First-principles data

Within r²SCAN+rVV10, CsNpS2 [P63/mmc, No. 194] is found to have a magnetisation of 0.38 T. Within r²SCAN+U, GaCrTaO6 [P42nm, No. 102] is found to have a magnetisation of 0.25 T. Within r2SCAN meta-GGA, FePt12Cu3 [P4/mmm] is found to have a magnetisation of 0.24 T and a spin polarisation at Fermi level of -2 %. CeYO2S [P3m1, No. 156] was studied in r2SCAN meta-GGA, where its magnetisation equals 0.13 T. Na5MnS4 [Pmmn, No. 59] was studied in r2SCAN meta-GGA, where its magnetisation equals 0.19 T. Ti2FeRh [Fm-3m, No. 225] was studied in r2SCAN meta-GGA, where its magnetisation equals 0.17 T and its spin polarisation at Fermi level equals 44 %. TiF [P3m1] was studied in r²SCAN+U+rVV10, where its magnetisation equals 0.009 T and its spin polarisation at Fermi level equals 3 %. Within r2SCAN meta-GGA, Ba3TaO6 [C2/m, No. 12] is found to have a magnetisation of 0.067 T and a spin polarisation at Fermi level of -100 %. Within r²SCAN+U, LiNiAmF6 [P-31c, No. 163] is found to have a magnetisation of 0.40 T. Within r²SCAN+U, Co2Pd2O7 [Fd-3m, No. 227] is found to have a magnetisation of 0.42 T and a spin polarisation at Fermi level of 100 %. Within r²SCAN+U, RbCa2CeCl8 [P2/m, No. 10] is found to have a magnetisation of 0.031 T. La3CBi [Cmmm, No. 65] was studied in r²SCAN+rVV10, where its magnetisation equals 0.035 T and its spin polarisation at Fermi level equals 0.0 %. Within r²SCAN+U, Th4UO10 [R-3m, No. 166] is found to have a magnetisation of 0.11 T. BaCa2MnCl8 [P2/m, No. 10] was studied in r²SCAN+U+rVV10, where its magnetisation equals 0.17 T. Within r²SCAN+rVV10, K4Np3VS8 [R-3m, No. 166] is found to have a magnetisation of 0.40 T and a spin polarisation at Fermi level of 100 %. Within r2SCAN meta-GGA, CaLa3Co [C2/m, No. 12] is found to have a magnetisation of 0.013 T and a spin polarisation at Fermi level of -24 %. La3MnS6 [Cmc21, No. 36] was studied in r²SCAN+rVV10, where its magnetisation equals 0.18 T and its spin polarisation at Fermi level equals 100 %. LiSr4Tl3 [R-3m, No. 166] was studied in r2SCAN meta-GGA, where its magnetisation equals 0.005 T and its spin polarisation at Fermi level equals -49 %. YNi7O12 [Im-3, No. 204] was studied in r²SCAN+U, where its magnetisation equals 0.44 T and its spin polarisation at Fermi level equals 100 %. Within r2SCAN meta-GGA, Fe4Pd4Pt [I4/mmm, No. 139] is found to have a magnetisation of 1.35 T and a spin polarisation at Fermi level of -63 %. Within r2SCAN meta-GGA, Sc6CoAl2 [P-62m] is found to have a magnetisation of 0.17 T and a spin polarisation at Fermi level of 71 %. Within r2SCAN meta-GGA, Na2Li3IrO6 [C2/m] is found to have a magnetisation of 0.19 T and a spin polarisation at Fermi level of 100 %. Within r²SCAN+U, Li3Fe2Cl8 [C2/m, No. 12] is found to have a magnetisation of 0.37 T and a spin polarisation at Fermi level of -100 %. Within r²SCAN+U, Ni2TeO6 [P42/mnm, No. 136] is found to have a magnetisation of 0.26 T and a spin polarisation at Fermi level of 100 %.